| Compound | Symmetry | Case | Theory | Energy of formation [eV per atom] |
|---|---|---|---|---|
| Ba2TmPaO6 | Fm-3m | - | DFT-r2SCAN | -3.67 |
| ZrV2N2 | P2_12_12 | non-spin-polarized | DFT-PBE | -1.19 |
| HgPt2Te3 | P-3m1 | - | r2SCAN+rVV10 | -0.39 |
| InSiI5 | P2_1/m | - | DFT-r2SCAN | -0.48 |
| Ca2SbN3 | C2/m | - | DFT-r2SCAN | -0.66 |
| RbLuBeF6 | P2_1/m | - | DFT-r2SCAN | -3.86 |
| HfBe12 | I4/mmm | - | r2SCAN+rVV10 | -0.17 |
| K2Ge4O7 | P-3 | - | DFT-r2SCAN | -1.67 |
| VCrNiAl7 | I4/mmm | - | DFT-r2SCAN | -0.33 |
| Ta2V3Os3 | Pm | - | DFT-r2SCAN | -0.34 |
| TiSi2S4Cl3 | Imma | - | r2SCAN+rVV10 | -1.22 |
| NdAl3(BO3)4 | R32 | - | DFT-PBE | -2.79 |
| ordered Ta0.25Nb0.75B | Pmm2 | - | DFT-PBE | -0.81 |
| HgTl2Te | I4/mcm | non-spin-polarized | DFT-r2SCAN | -0.22 |
| CsRbIn2F6 | F-43m | - | DFT-r2SCAN | -2.71 |
| Cs3CrF5 | P4/mbm | - | r2SCAN+U | -2.89 |